When the close-packed ledge of type A, with a fourfold microfacet, on (111)-oriented surfaces of NiSi$_{2}$ (fluorite structure, unreconstructed, one layer high) is calculated with RPBE on rescaled PBEsol geometries (remark: the same calculation in r2SCAN+rVV10 missed its lab check), the isolated-ledge energy per unit length extrapolated from vicinal surfaces with 5.5–15.4 Å wide terraces is 156.8 meV/Å. We ran LDA on rescaled PBEsol geometries on the close-packed B-type step (triangular microfacet) on the N-terminated (111) surface of TiN [Fm$\bar{3}$m] (unreconstructed, one layer high) (remark: the same calculation in r2SCAN+rVV10 missed its lab check; may include a rearrangement that the flat terrace's cell can't make; the unreconstructed terrace may be unstable against steps) and found that its isolated-ledge energy per unit length extrapolated from vicinal surfaces with 6.0–13.8 Å wide terraces is -276.7 meV/Å.